| compound | space group | system | theory | defect's donor level, below the conduction-band bottom [eV] | defect's acceptor level, above the valence-band top [eV] | defect's deepest level, from the nearer band edge [eV] |
|---|---|---|---|---|---|---|
| monoclinic Zr2ON2 | #12 | Sb on the Zr site | r2SCAN, against HSE06's band edges | 0.57 | 2.32 | 0.57 |